## gas-phase insertion MoHCp(CO)3 + SiCl2 → Mo(SiHCl2)Cp(CO)3
ωB97M-V//ωB97X-D3(BJ) results
remark: this method missed its lab check on activation energies
activation enthalpy at 298 K (from separated reactants, singlet path): 46.5 kJ/mol

## gas-phase reaction GaF3 + CH3SH → Ga(CH3S)F2 + HF
PBE0-D3(BJ)//ωB97X-D3(BJ) results
remark: the same calculation in ωB97M-V missed its lab check on activation energies; the saddle lies below the separated products
activation enthalpy at 298 K (from separated reactants, singlet path): -55.8 kJ/mol

## the gas-phase protolysis SiCl3F + HF → SiCl2F2 + HCl
CCSD(T)//ωB97X-D3(BJ) results
remark: the same calculation in ωB97M-V missed its lab check on activation energies
activation enthalpy at 298 K (from separated reactants, singlet path): 124.0 kJ/mol

## gas-phase protolysis TiCpCl3 + HCOOH → Ti(HCOO)Cl3 + CpH
ωB97M-V//ωB97X-D3(BJ) results
remark: this method missed its lab check on activation energies
activation enthalpy at 298 K (from separated reactants, singlet path): 136.6 kJ/mol

## the gas-phase protolysis GeCl4 + CH3CH2OH → GeCl3OCH2CH3 + HCl
ωB97M-V//ωB97X-D3(BJ) results
remark: this method missed its lab check on activation energies
activation enthalpy at 298 K (from separated reactants, singlet path): 60.1 kJ/mol

## SnCl2 + CH3 → SnCl + CH3Cl (abstraction, gas phase)
ωB97M-V//ωB97X-D3(BJ) results
remark: this method missed its lab check on activation energies
activation enthalpy at 298 K (from separated reactants, doublet path): 76.3 kJ/mol

## gas-phase reaction SiH2Cl2 + HBr → SiH2BrCl + HCl
r2SCAN-D4//ωB97X-D3(BJ) results
remark: the same calculation in ωB97M-V missed its lab check on activation energies
activation enthalpy at 298 K (from separated reactants, singlet path): 128.6 kJ/mol

## gas-phase abstraction reaction of Cl atoms with Pt(CH3)2(CO)2 to give Pt(CH2)(CH3)(CO)2 and HCl
CCSD(T)//ωB97X-D3(BJ) results
remark: the same calculation in ωB97M-V missed its lab check on activation energies; the saddle lies below the separated products; its basis overbinds saddles with such heavy atoms, so the barrier is probably too low
activation enthalpy at 298 K (from separated reactants, doublet path): -24.8 kJ/mol

## W(CH3)6 + SiH4 → W(SiH3)(CH3)5 + CH4 (silylation, gas phase)
PBE0-D3(BJ)//ωB97X-D3(BJ) results
remark: not checked against measurements
activation enthalpy at 298 K (from separated reactants, singlet path): 41.2 kJ/mol

## Mo(CH2CHCH2)4 + Si2H6 → Mo(CH2CHCH2)3(SiH3) + SiH3CH2CHCH2 (silylation, gas phase)
PW6B95-D3(BJ)//ωB97X-D3(BJ) results
remark: not checked against measurements; part of the path wasn't followed, so the barrier may be higher
activation enthalpy at 298 K (from separated reactants, singlet path): 168.5 kJ/mol

## ligand exchange between IrCl(CO)3 and SiH3N(CH3)2 to give Ir(N(CH3)2)(CO)3 and SiH3Cl in the gas phase
r2SCAN-D4//ωB97X-D3(BJ) results
remark: not checked against measurements; the saddle lies below the separated products
activation enthalpy at 298 K (from separated reactants, singlet path): 24.8 kJ/mol

## gas-phase abstraction Rh(EtCp)(cod) + OH → Rh(cyclo[C(CHCH3)CHCHCHCH])(cod) + H2O, cod: 1,5-cyclooctadiene
PW6B95-D3(BJ)//ωB97X-D3(BJ) results
remark: the same calculation in ωB97M-V missed its lab check on activation energies
activation enthalpy at 298 K (from separated reactants, doublet path): -35.4 kJ/mol